{"formula": "CsKAg₂O₄", "sg": "C2", "case": "-2% isotropic strain within the (001) plane", "xc": "r2SCAN", "softest optical mode frequency at q = 0 (negative if unstable) [cm^-1]": 55.70, "average ε_∞": 3.771, "polarization-averaged long-wavelength refractive index": 1.942}
{"formula": "YRh₂B₂", "sg": "Fddd", "case": "fixed CaRh₂B₂ cell", "xc": "AM05", "density of states within about 0.2 eV of the Fermi energy [states/eV per atom]": 0.445}
{"formula": "HfPtS₃Se", "sg": "Cm", "xc": "optB88-vdW", "heat of formation [eV atom⁻¹]": -1.0}
{"formula": "CuSn₂", "sg": "Fm3̄m", "xc": "r²SCAN+rVV10", "volume per atom [A^3/atom]": 22}
{"formula": "germanium(IV) nitride (Ge₃N₄)", "sg": "I4̄3d", "experiment": "Ge3N4 (phase not stated): static permittivity = 6.5 (film)", "xc": "r2SCAN", "ε(0)": 11}
{"formula": "AgInTe2", "sg": "I-42d", "experiment": "a = 6.42, c = 12.59 Å (chalcopyrite, 298 K), density = 6.12 g/cm³ (chalcopyrite, X-ray)", "xc": "r2SCAN", "unit-cell parameter a [Å]": 6.519, "c [Å]": 12.84, "volumetric mass density [g cm⁻³]": 5.819, "average nearest-neighbour interatomic distance [Å]": 2.803, "smallest separation between any silver atom and another atom [Å]": 2.797}
{"formula": "B₂NP", "sg": "I4̄2d", "case": "-2.4% isotropic strain within the (001) plane", "xc": "PBEsol on HSE06 bands+SOC", "orientation-averaged electron mobility at 300 K [cm² V⁻¹ s⁻¹]": 983.2, "300 K electron mobility, perpendicular to the plane of strain [cm² V⁻¹ s⁻¹]": 1410, "orientation-averaged mobility of holes at 300 K [cm² V⁻¹ s⁻¹]": 286.6, "mean in-plane hole mobility at 300 K (plane of strain) [cm² V⁻¹ s⁻¹]": 258.6}
{"formula": "potassium hexaiodotellurate (K₂TeI₆)", "sg": "Fm3̄m", "xc": "HSE06", "heat of formation [eV atom⁻¹]": -0.9}
{"formula": "La2NiZn", "sg": "Amm2", "case": "+1.5% biaxial strain in the (001) plane", "xc": "r²SCAN+SOC", "density of states within about 0.2 eV of the Fermi energy [states/eV per atom]": 0.895, "Fermi velocity averaged over the Fermi surface [10⁵ m/s]": 2.466}
{"formula": "In₄Al₄NAs₇", "sg": "R3m", "xc": "LDA", "remark": "doubtful: it includes the strain energy of another functional's geometry", "heat of formation [eV atom⁻¹]": -0.3}
{"formula": "In₅P₄As", "sg": "R3m", "xc": "AM05", "heat of formation [eV atom⁻¹]": -0.2}
{"formula": "Rb2AsOF5", "sg": "I4mm", "xc": "HISS", "calculated direct gap E_g,dir [eV]": 6.521}
{"formula": "Cu₃Sn", "sg": "I4/mmm", "xc": "HSE12", "density of states within about 0.2 eV of the Fermi energy [states/eV per atom]": 0.168}
{"formula": "PtTeCl₂", "sg": "P2₁/m", "xc": "rev-vdW-DF2", "remark": "doubtful: it relaxed to a cell whose proportions differ from the given one's by over 8%", "directional harmonic mean hole mass ⟨1/m_h*⟩⁻¹ [m₀]": 1.619}
{"formula": "MgIrZn", "sg": "I4mm", "xc": "PBEsol", "bulk modulus K [GPa]": 117}
{"formula": "ScInN₂", "sg": "R3m", "xc": "PBEsol", "conduction-band effective mass [m₀]": 0.19}
{"formula": "NiBi₂", "sg": "C2/m", "case": "at 0.5 GPa", "xc": "HSEsol", "calculated VBM–CBM gap [eV]": 0.0}
{"formula": "B₂AsN", "sg": "P4̄m2", "case": "at 8 GPa", "xc": "SG4", "calculated VBM–CBM gap [eV]": 0.0}
{"formula": "Al₂Ga₃BP₆", "sg": "Pmm2", "xc": "r2SCAN", "conduction-band effective mass [m₀]": 0.37}
{"formula": "V2AlC MAX phase", "sg": "P63/mmc", "case": "-0.5% biaxial strain in the (11-20) plane", "experiment": "unstrained V2AlC (MAX phase, P63/mmc): a = 2.91, c = 13.1 Å (single crystal); unstrained V2AlC (P63/mmc): density = 4.81 g/cm³ (polycrystal)", "xc": "r2SCAN", "c [Å]": 13.05, "volumetric mass density [g cm⁻³]": 4.981, "average nearest-neighbour interatomic distance [Å]": 2.180, "min. Al–1NN distance [Å]": 2.713, "longest Al–neighbour distance in the first coordination sphere [Å]": 2.894, "(112̄0) out-of-plane strain [%]": 0.281}
{"formula": "Au₂Sn", "sg": "P4/nmm", "xc": "PBEsol", "volume per atom [A^3/atom]": 20}
{"formula": "CaSrZnN₂", "sg": "I4mm", "xc": "PET-OMat-S (machine-learned potential)", "remark": "without LO-TO splitting", "highest phonon wavenumber at q = 0 (without LO–TO splitting) [cm^-1]": 670}
{"formula": "MoPt2-type WPt₂", "xc": "HSE06", "density of states within about 0.2 eV of the Fermi energy [states/eV per atom]": 0.431, "Fermi velocity averaged over the Fermi surface [10⁵ m/s]": 6.838}
{"formula": "SrLaS₂F", "sg": "P4/nmm", "xc": "r2SCAN", "calculated VBM–CBM gap [eV]": 0.7}